Calculated properties

[r²SCAN+rVV10] hydroxylated β-Ga2O3(010), with 5.8 terminal OH and 5.8 bridging OH per nm², C atom (in C9H17N2Zr; bonded to 3 H and N; one of 4 alike) of the adsorbed product of the step O-H* + ZrCp(NMe2)3 → O-Zr(C5H5)(NMe2)2* + HNMe2, coverage 0.73 per nm² (remark: the product may have lower forms): minimum C–H bond length = 1.09 Å, longest C–H bond = 1.11 Å, d(C–N) = 1.45 Å, Δz above the uppermost heavy atom of the adsorbate-free surface = 1.7 Å
[DD-PBE0 on HSE06 geometries] monoclinic ZrO2 (P21/c), Cl on O's site next to interstitial H, charge -1, spin 1/2, on the O site with 3 Zr at a mean 2.09 Å, about C1 symmetry, nucleus: H with 2 Zr at 1.94 to 2.11 Å and 1 O at 2.20 Å, part of the defect, 3.52 Å from the atom with the most spin: isotropic hyperfine constant a of the ¹H nucleus = -0.10 MHz, ¹H anisotropic hyperfine constant b (A∥ = a + 2b) = 1.31 MHz, local spin population from Voronoi analysis = 0.009 electrons
[r2SCAN meta-GGA] rock-salt magnesium oxide, substitutional boron impurity at the magnesium site complexed with a substitutional boron impurity at the magnesium site, charge +2, Ci symmetry, local vibrational mode: the 8th highest of 8, shared by the defect's B and B: mode kinetic energy fraction on O at 1.38 Å from the defect B atom (lower value of 2 such neighbors) = 0.04, mode kinetic energy fraction on O at 1.41 Å from the defect B atom (lower value of 2 such neighbors) = 0.04, angle between ⟨111⟩ and the displacement of the other of the two B atoms in the defect = 2 °
[r²SCAN+rVV10] SiO2(101) surface (α-cristobalite) bearing 4.9 OH/nm² as single silanols, reaction O-Cu(hfac)* + HCOOH → O-Cu(O2CH)* + Hhfac (co-reactant's ligand exchange; following O-H* + Cu(hfac)2 → O-Cu(hfac)* + Hhfac; the grafted Cu is bonded to one O of the surface), surface cell area 1.63 nm² (remark: this method missed its lab check on barriers; a higher saddle may lie on the way; the saddle may be that of another motion): forward reaction barrier from the adsorbed state = 1.17 eV, ΔE‡ measured from the infinitely separated reactants = -0.12 eV, energy barrier of the reverse surface reaction, from adsorbed products = 0.12 eV, overall activation energy, largest rise from any state to a later one, with desorption included = 2.19 eV
[DD-PBE0 on HSE06 geometries] rutile GeO2 (P42/mnm), N on O's site next to N on O's site, charge 0, spin 1, about C2h symmetry, nucleus: Ge with 5 O at 1.88 to 1.89 Å and 1 N at 1.94 Å, 1.94 Å from the atom with the most spin, mean of 2 alike (remark: the isotropic part lacks core polarization): isotropic component of the germanium-73 hyperfine tensor = 7.44 MHz, anisotropic ⁷³Ge hyperfine coupling constant b (A∥ = a + 2b) = 0.22 MHz
[PBEsol ΔSCF on r²SCAN+rVV10 geometries] bare Cu(111), surface Cu atom (bonded to 9 Cu, and to N of the adsorbate; 0.1 Å above the adsorbate-free surface's top heavy atom) beside intact adsorbed SiH3(NMe2), coverage 1.14 per nm² (remark: its lab check passed, but had no case like this): E_B(Cu 2p3/2) (E_F = 0, calibrated to one experimental line) = 932.62 eV, Cu 2p3/2 chemical shift referenced to the substrate's own Cu 2p3/2 line = -0.19 eV
[optB86b-vdW on r²SCAN geometries] Ru2Al3 (I4/mmm), K migration by the vacancy mechanism, on Ru's site, paired with a vacancy of Ru (remark: not checked against measurements; may not be converged with the cell's size): E_b(solute–vacancy), with E_b > 0 for attraction = 1.94 eV
[r²SCAN+rVV10 on rescaled r²SCAN geometries] ZrN (Fm-3m), Ar trapped at a vacancy of N, Ar next to 6 Zr and 12 N, including the vacancy's formation, Ar taken from Ar gas, removed N referred to the pure element (remark: not checked against measurements): energy of solution ΔE_sol (ZPE not included) = 11.67 eV, dissolution energy with r2SCAN zero-point correction = 11.71 eV
[ωB97M-V/SMD//B3LYP-D4 with 12 explicit outer waters] binding of C3H3N2⁻ to [Au(C3H4N2)(OH)] in water to give [Au(C3H3N2)2]⁻ and H2O, ligand, in any protonation state: imidazole (remark: this method missed its lab check; the method's mean absolute error on like measurements is 2.5 log units): log K for binding at 25 °C = 9.6, standard reaction Gibbs energy at 25 °C = -54.7 kJ mol⁻¹
[r2SCAN meta-GGA] V_In near the In0.5Ga0.5As/InP(001) interface, with the In0.5Ga0.5As pseudomorphic, 0.8 Å from interface 1 on the InP side, at a site with 2 As and 2 P nearest neighbours (remark: one site in one model; shallow levels aren't counted; the defect moves or rebonds away from this site): stable charge from the valence band maximum to the conduction band minimum of In0.5Ga0.5As = 1 e
[r²SCAN+rVV10] uncovered (111) face of iridium, band of the rock of CH3 bonded to Ir (2 modes per cell) at the reacting site after the step SiMe3* → SiMe2* + Me* (earlier: SiMe3(NMe2) dissociates at its bond to NMe2), 1.0 nm² supercell (remark: such values missed their lab check in r2SCAN+rVV10; the product may have lower forms): mean harmonic wavenumber weighted by IR intensity = 765 cm⁻¹, harmonic frequency with H replaced by D = 564 cm⁻¹
[binary-encounter-Bethe (BEB) theory on Hartree-Fock orbitals with an ωB97M-V threshold] gaseous ScCl2(OSiMe3), name: dichloro(trimethylsiloxo)scandium (remark: not checked against measurements): total electron impact ionisation cross-section at 100 eV = 21.5 Å², total electron impact ionisation cross-section at 200 eV = 17.0 Å², total electron impact ionisation cross-section at 500 eV = 9.93 Å², total electron impact ionisation cross-section at 1000 eV = 6.01 Å²
[harmonic transition-state theory on rev-vdW-DF2] reaction Ni(EtCp)2* → Ni(EtCp)* + (EtCp)* on Al/Ni-terminated NiAl(110) precovered with 1.8 CH3CH(CH2)CH3 per nm², 1.64 nm² surface supercell (remark: this method missed its lab check on clean surfaces' barriers; DFT didn't follow the whole path; may be too fast, as any rise to the separated fragments isn't counted): log10(k_f/s⁻¹) at 200 °C = 2.9, log10(k_f/s⁻¹) at 300 °C = 4.6, log10(k_f/s⁻¹) at 400 °C = 5.9, log10 γ (reaction probability per gas-phase collision with the surface, no blocking by the layer, 300 °C) = -4.9
[r2SCAN meta-GGA] hexagonal Ru (ruthenium) (P63/mmc, #194), antimony diffusion via vacancies, occupying the Ru lattice site, associated with a missing Ru atom (remark: not checked against measurements): activation energy for migration within the (001) plane = 2.52 eV, upper bound on the barrier to 3D long-range migration, E_m = 2.54 eV, energy of the highest solute–vacancy exchange transition state above the lowest-energy solute–vacancy pair = 0.91 eV, E_b(solute–vacancy), with E_b > 0 for attraction = 0.69 eV
[r2SCAN meta-GGA] interstitial Li in amorphous Ta75Si25, initial guess: largest voids, structure relaxed, mean across sites (remark: this method missed its lab check; a learned potential made the glass; single hops understate the barrier to diffusion): migration barrier of the lowest-energy single hop, relative to its starting site = 0.85 eV, solution energy at the transition state of the lowest-barrier hop (bulk Li reference) = 2.27 eV
[rev-vdW-DF2//r²SCAN+rVV10] 2×1-reconstructed Ge(001), otherwise H-terminated, reaction SnH2* → Sn* + H2(g) (elimination from an adsorbed fragment; the group's H leaves with one of its own H atoms) bridging neighbouring atoms of two dimers in one row (Ge and Ge), surface cell area 2.56 nm² (remark: not checked against measurements): energy change of reaction, final state = separated products = -0.18 eV, ΔE_r to the adsorbed product state, prior to desorption = 0.16 eV
[r2SCAN meta-GGA] ZB gallium arsenide, substitutional sulfur impurity at the arsenic site complexed with an arsenic-site vacancy, μ_tot(q = 0) = 0 μB, μ_tot(q = -1) = 1 μB (remark: the same atoms are lower as another defect; it has rearranged away from the named sites): mass-weighted atomic displacement between the relaxed 0 and -1 charge states = 16.25 amu^½ Å, maximum atomic displacement between charge states 0 and -1 = 1.66 Å
[RPBE on rescaled r²SCAN geometries] Rh (Fm-3m), C-N pair (interstitial C and interstitial N), 108-site supercell, 4.67 Å apart, sharing no host neighbours, C beside 6 Rh, N beside 6 Rh (remark: not checked against measurements): binding energy E_b (positive values indicate an attractive interaction) = -0.017 eV
[BEEF-vdW + harmonic transition-state theory on rescaled rev-vdW-DF2 geometries and vibrations] F out-diffusion at the Co/Si-terminated CoSi2(110) surface, initial state: most stable site 2.15–4.3 Å deep, final state: most stable subsurface site down to 2.15 Å, moving atom: the most weakly adsorbed of 4 F per cell (4.9 nm⁻²), others remain adsorbed (remark: not checked against measurements; metastable, as a structure with another adatom moved lies lower): log₁₀(k/s⁻¹) at 200 °C = 4.0, log₁₀(k/s⁻¹) at 300 °C = 5.5, log₁₀(k/s⁻¹) at 400 °C = 6.6
[PBE0-D3(BJ)/SMD//B3LYP-D4] aqueous cleavage of the Si-O bond of Si(OPO(OH)2)(OSiH3)2-OSiH3 (a cluster model of SiO2) by HF2⁻, 3 added explicit waters, c(etchant) = 1 mol/L, along the associative path (remark: this method missed its lab check): Gibbs free energy of the first intermediate (adduct) relative to the separated reactants at 25 °C = -2.4 kJ mol⁻¹
[HSE06 on r²SCAN geometries] a-InGaO (In:Ga = 2:1), O atom (bonded to 2 In and 1 Ga; 3.37 Å from the defect) at an O vacancy with one H 2.6 Å away (charge -1; as H on metal; the missing O was bonded to 2 In and 1 Ga; the metals nearest to the vacant site are In at 1.4 Å, In at 1.9 Å, Ga at 2.2 Å, In at 3.4 Å and In at 3.4 Å) (remark: such values missed their lab check; a learned potential made the glass; metals trap two of the electrons, and in HSE06 such forms are almost never as stable as charge +1): ¹⁷O quadrupole coupling constant (C_Q) = 5.90 MHz
[r²SCAN+rVV10//rev-vdW-DF2] Zn(C2H5)2 adsorbate on the Mo(110) slab with a pre-existing adlayer of 2.3 Cp rings/nm², 1.75 nm² surface supercell (remark: the same calculation in rev-vdW-DF2 missed its lab check on clean surfaces; an adsorbed state may be short-lived; it may split as it lands; the clean surface's cell may differ in width): change in adsorption energy relative to the clean surface (positive = weaker binding) = 0.21 eV
[r²SCAN+rVV10] amorphous HfO2 surface with 6.7 OH groups per nm², band of the O-H stretch of weakly hydrogen-bonded OH bonded to two Hf (the lower in wavenumber of 2 such; one mode per cell) at the reacting site before the step O-H* + O-HfCl3* → (O)2HfCl2* + HCl (earlier: HfCl4 binds at O-H and loses Cl as HCl), 1.2 nm² supercell (remark: such values missed their lab check in r2SCAN+rVV10; one small patch, and a learned potential made the glass): harmonic wavenumber = 3674 cm⁻¹, harmonic frequency with H replaced by D = 2676 cm⁻¹
[binary-encounter-Bethe (BEB) theory on G0W0 levels//ωB97X-D3(BJ)] gaseous IrBr(CO), name: bromo(carbonyl)iridium (remark: not checked against measurements): peak electron-impact TICS = 13.7 Å², electron energy E_max at peak ionization cross section = 71 eV
[r²SCAN with HSE06 band edges] cubic Ga3AlP4 (P-43m, #215), substitutional calcium impurity at the aluminum site, alloy with ordered site occupancies (remark: a further charge may be stable; this method missed its lab check): highest thermodynamically stable charge state = 0.00 e, lowest stable defect charge state = -1 e
[HSE06 hybrid DFT] Si_C near the interface of 4H-SiC(11-20) capped with nitrided SiO2, on the 4H-SiC side, 2.1 Å from interface 2, site with 4 Si nearest neighbors (remark: one site in one model; this method missed its lab check; includes rebonding): optical charge-transition level from charge +2 to +1, relative to the 4H-SiC VBM = 2.26 eV, E_relax after vertical transition (+2 → +1) = 2.25 eV, ΔQ between the relaxed geometries of charge states +2 and +1 = 6.5 amu^½ Å
[LAK with a full core hole on r²SCAN geometries] amorphous In-Ga-Zn oxide (In:Ga:Zn = 2:3:1), O atom (of a hydroxyl; neighbours In at 2.19 Å (which has 6 O), In at 2.20 Å (6 O), In at 2.32 Å (5 O); H at 1.005 Å; 1.01 Å from the defect) at interstitial H (charge +1; as a hydroxyl; nearest metals Ga at 2.6 Å, Zn at 2.6 Å, In at 2.7 Å, In at 2.7 Å and In at 2.7 Å) (remark: such values missed their lab check; a learned potential made the glass; the structure isn't a minimum in HSE06; includes a lasting rearrangement of the glass): O K-edge NEXAFS onset shift referenced to the same atom without the defect = 1.89 eV, O K-edge XAS centroid shift vs. the same atom in the defect-free structure = 0.91 eV
[r²SCAN ΔSCF] amorphous In-Ga-Zn oxide (In:Ga:Zn = 5:1:6), Zn atom (with a share of the trapped electrons; neighbours O at 2.08, 2.11 and 2.17 Å; nearest metal Zn at 2.60 Å; 1.56 Å from the defect) at an O vacancy (charge 0; the missing O was bonded to 4 Zn; nearest metals Zn at 1.6 Å, Zn at 1.6 Å, Zn at 1.7 Å, Zn at 2.1 Å and Ga at 3.5 Å) (remark: not checked against measurements; a learned potential made the glass): Zn 2p chemical shift in binding energy, referenced to the average of all Zn sites in the defect-free film = 0.53 eV
[PBEsol on HSE06 geometries] diamond cubic silicon (Fd-3m, #227), gold substitutional complexed with interstitial vanadium, charge +1, spin 1/2, about C2v symmetry, nucleus: Si with 3 Si at 2.35 to 2.39 Å, 1 V at 2.43 Å and 1 Au at 2.46 Å, 2.43 Å from the atom with the most spin, mean of 2 alike (remark: the ground state is unsure; may be spin-contaminated): local spin population from Voronoi analysis = -0.029 electrons
[LAK ΔSCF on r²SCAN geometries] amorphous In-Zn oxide (In:Zn = 2:1), O atom (neighbours Zn at 1.96 Å (which has 4 O), Zn at 2.00 Å (5 O), In at 2.14 Å (4 O), In at 2.42 Å (6 O)), defect-free, quenched sample 7 (remark: not checked against measurements; a learned potential made the glass): O 1s chemical shift in binding energy, referenced to the average of all O sites in the defect-free film = -0.01 eV
[LAK on r²SCAN geometries] amorphous InGaZnO_x (In/Ga/Zn molar ratio 2/1/2), O atom (bonded to 1 In, 1 Ga and 2 Zn; 3.70 Å from the defect) at an O vacancy with one H 2.9 Å away (charge -1; as H on metal; the missing O was bonded to 2 Ga and 1 Zn; the metals nearest to the vacant site are In at 2.1 Å, In at 2.1 Å, Zn at 2.2 Å, Zn at 3.3 Å and Ga at 3.4 Å) (remark: such values missed their lab check; a learned potential made the glass; it may ionize in a larger cell; metals trap two of the electrons, and in HSE06 such forms are almost never as stable as charge +1; includes a lasting rearrangement of the glass): ¹⁷O quadrupole coupling constant (C_Q) = -2.03 MHz
[transition-state theory on RPBE//r²SCAN+rVV10] hydroxylated α-Al2O3(0001), with 5.1 terminal OH and 5.1 bridging OH per nm², reaction O-H* + GaMe3 → O-GaMe2* + CH4 (first ligand exchange), 1.37 nm² cell (remark: r2SCAN+rVV10 missed its lab check on barriers): log10 reaction rate (s⁻¹ per free site, from the gas, 1 Torr, 100 °C) = -14.6, log10 reaction rate (s⁻¹ per free site, from the gas, 1 Torr, 200 °C) = -11.8, log10 reaction rate (s⁻¹ per free site, from the gas, 1 Torr, 300 °C) = -9.8, log10 reaction rate (s⁻¹ per free site, from the gas, 1 Torr, 400 °C) = -8.5